First-principles data

crystal, symmetry, system, method, result, experiment
Mn3W4, R-3m, on the lattice of W4Mo3, HSE06 hybrid DFT, net magnetic moment 1.61 μB per atom, -
rutile MgF2, P42/mnm, +3% biaxial strain in the (110) plane, rev-vdW-DF2, calculated band gap 6.75 eV, unstrained MgF2 (P42/mnm): optical gap = 11.8 eV (single crystal)